DFT results

Q: What does SCAN+rVV10 give for MoS6Se2Sn3 [C2/m, No. 12]?
A: The calculated electronic band gap is 0.00 eV.

Q: What does HSE12s give for AsBeNa [P63/mmc, No. 194] ((10-10) plane strained biaxially by +2%, remaining dimensions unchanged)?
A: The calculated electronic band gap is 1.91 eV.